Computed values

| Crystal | Symmetry | Case | Method | Remark | Result |
|---|---|---|---|---|---|
| TiVO4 | I-4m2 | - | LAK | doubtful: it includes the strain energy of another functional's geometry | enthalpy of formation -3.01 eV atom⁻¹ |
| tungsten tin rhenium sulfide W2SnReS8 | No. 156 | - | r2SCAN+D3(BJ) | - | average DOS within approximately ±0.4 eV of the Fermi level 0.234 states/eV per atom |
| Mg6Sb3As | No. 166 | under an applied pressure of 2 GPa | SevenNet-0 (machine-learned potential) | - | V/N 26.5 A^3/atom |
| K2CoF5 | C2/m | - | r²SCAN | - | largest single-site spin moment (m_max) 3.200 μ_B |
| Ca-Mg-Tl compound Ca6MgTl | No. 166 | (0001)-plane biaxial strain: -3% | r²SCAN | - | length of lattice vector a 5.628 angstrom; c-axis length 28.71 angstrom; density 2.968 g/cm³; ⟨dNN⟩ 3.431 angstrom; shortest Tl–X distance (X in the first shell) 3.430 angstrom; distance from thallium to the furthest atom in its first coordination sphere 3.556 angstrom |
| 2H-PbI2 | - | (0001)-plane biaxial strain: -3.6% | DFT-LDA | - | electron effective mass m* 0.27 m_e |
| Li2NbBiO6 | R3 | +3% biaxial strain in the (0001) plane | optB88-vdW | - | V/N 12.8 A^3/atom |
| FeCo2Ni | P-6m2 | - | GGA-PBE | - | net magnetization 1.53 μB/atom |